Computed values

Within DFT-PBE, ReTaAs₃ [No. 8] (biaxially strained by +2% in the (100) plane) is found to have a N(E) within ~0.2 eV of E_F of 0.373 states/eV per atom.
Within DFT-PBE, ZrSc5N6 [C2/m] is found to have a N(E) within ~0.4 eV of E_F of 0.127 states/eV per atom.
BaSrZr₂O₆ [No. 38] was studied in HSE06@PBE, where its theoretical minimum direct energy gap equals 5.472 eV.
Ti4CrC5 [R-3m] (-0.5% biaxial strain in the (0001) plane) was studied in DFT-PBE, where its N(E) within ~0.2 eV of E_F equals 0.276 states/eV per atom, its spin polarisation near the Fermi level equals 6.68 %, its maximum site-projected spin moment equals 0.290 μ_B, its E(ε) − E(0) equals 0.793 meV/atom and its average in-plane stress (tensile positive) equals -2.791 GPa.
Within MACE-MPA-0 (machine-learned potential), NbWAl10 [P312] (+1.5% biaxial strain in the (0001) plane) is found to have a volume per atom of 16 Å³ per atom.
Cu₃In₂ScO₆ [No. 164] was studied in PBEsol+U, where its Debye characteristic temperature from elastic data equals 347.3 K.
Cd₂SSe [No. 156] (biaxially strained by -0.5% in the (0001) plane) was studied in Stillinger-Weber (force field), where its E(ε) − E(0) equals 0.515 meV/atom and its average in-plane stress (tensile positive) equals -0.635 GPa.
Within PBE+D3, SnSeClI [No. 8] (remark: doubtful: it includes the strain energy of another functional's geometry) is found to have an E_f of -0.4 eV/atom.